First-principles data

With MS-PBEl, we obtain for a nanosheet of monoclinic TiMo₂S₆ in #8 (2 layers) a VBM depth below vacuum of 6.04 eV.
Calculations on the rhombohedral PdZnF₆(112̄0) surface in #148 (5.0 Å film) with WC yield a VBM depth below vacuum of 8.45 eV.
Calculations on the orthorhombic CsTlCu₂Cl₄(100) surface in #23 (14.7 Å film) with r²SCAN+D3(BJ)-ATM yield a VBM depth below vacuum of 5.62 eV.
With DFT (PBEsol), we obtain for the CuPt-ordered InGaSb₂(112̄0) surface (8.9 Å film) a VBM depth below vacuum of 4.60 eV.
With HSE06 hybrid DFT, we obtain for the orthorhombic BaCoO₃(100) surface in #63 (8.5 Å film) a VBM depth below vacuum of 6.18 eV.
With HSE06 hybrid DFT, we obtain for the monoclinic Na₂ZnPH(100) surface in #11 (6.0 Å film) a VBM depth below vacuum of 2.51 eV.
With AM05, we obtain for the orthorhombic In₃Al₂P₄As(100) surface in #44 (8.1 Å film) a VBM depth below vacuum of 5.10 eV.
With HSE06 hybrid DFT, we obtain for the (100) surface of Ga2BN3 in Imm2 (7.4 Å film) a VBM depth below vacuum of 6.05 eV.
With TM, we obtain for a sheet of InGaSTe in R3m (3 layers) (remark: doubtful) a VBM depth below vacuum of 5.96 eV.
With r2SCAN meta-GGA, we obtain for the (001) surface of CaO2 in Immm (6.8 Å film) a VBM depth below vacuum of 3.89 eV.
With DFT-LDA, we obtain for Ge on the As site (Ge_As) in a sheet of AsP (6.25% Ge) a VBM depth below vacuum of 5.39 eV.
With N12, we obtain for the orthorhombic MgCd₂Se₃(010) surface in #44 (12.8 Å film) a VBM depth below vacuum of 5.71 eV.
With DFT-LDA, we obtain for Hg on the Tl site (Hg_Tl) in a sheet of CaTlI₃ (1 in 6) (remark: doubtful) a VBM depth below vacuum of 4.99 eV.
Calculations on the (110) surface of NaAuC2 in P4/mmm (10.5 Å film) with r²SCAN+D3(BJ) yield a VBM depth below vacuum of 5.58 eV.
With HSE06 hybrid DFT, we obtain for the orthorhombic RbAuSe(100) surface in #63 (6.8 Å film) a VBM depth below vacuum of 4.99 eV.
With r2SCAN meta-GGA, we obtain for the monoclinic YO₂(010) surface in #12 (9.3 Å film) a VBM depth below vacuum of 4.18 eV.
Calculations on the (100) surface of PbSn4Se5 in C2/m (12.2 Å film) with DFT (PBEsol) (remark: doubtful: the cells may differ in a second way, such as a distortion that only some of them made, so their differences needn't come from the stated change) yield a VBM depth below vacuum of 4.96 eV.
With DFT (PBEsol), we obtain for the hexagonal KTe(112̄0) surface in #194 (11.1 Å film) a VBM depth below vacuum of 3.27 eV.
Calculations on the monoclinic CdZn₃Se₂Te₂(010) surface in #8 (6.3 Å film) with r2SCAN meta-GGA yield a VBM depth below vacuum of 5.86 eV.
With HSE06 hybrid DFT, we obtain for the (010) surface of Bi2O3 in Pbcn (10.4 Å film) a VBM depth below vacuum of 5.49 eV.
With optB88-vdW, we obtain for the monoclinic PdPtAs₄(001) surface in #14 (6.0 Å film) a VBM depth below vacuum of 5.15 eV.
With DFT-LDA, we obtain for the (100) surface of SrBe2N2 in I4/mcm (11.2 Å film) a VBM depth below vacuum of 5.06 eV.
With optB86b-vdW, we obtain for a nanosheet of monoclinic ZrSSe in #10 (4 layers) a VBM depth below vacuum of 5.99 eV.
With HSE06 hybrid DFT, we obtain for the monoclinic AgIBr₂(100) surface in #12 (3.7 Å film) a VBM depth below vacuum of 6.23 eV.